Computed values

r²SCAN predicts that Ga4NP3 in P3m1 (+2% [1-100] uniaxial strain) has a reflectance at 589 nm of 27.75 %, a refractive index at 589 nm of 3.215, an extinction coefficient at 589 nm of 0.186, a refractive index at 193 nm of 1.890 and an extinction coefficient at 193 nm of 2.789.
PBEsol gives LiCd2GaS4 in I-4 (+1.5% (001) biaxial strain) a mean electron mass of 0.20 electron masses.